Calculated properties

| Formula | Functional | Remark | Bond dissociation enthalpy at 298 K [kJ/mol] |
|---|---|---|---|
| gas-phase reaction BiH2(SiH3) → BiH2 + SiH3 | ωB97M(2)//PBE0-D3(BJ) | not checked against measurements | 220.7 |